Calculated properties

Compound, Space group, System, Theory, Remark, Total cadmium spin population [electrons], Total silicon spin population [electrons]
diamond cubic Si, Fd-3m, "interstitial Cd, charge +1, spin 1/2, about Td symmetry", PBEsol on HSE06 geometries, this charge is never the stable one; probably depends on the cell's size, 0.12, 0.88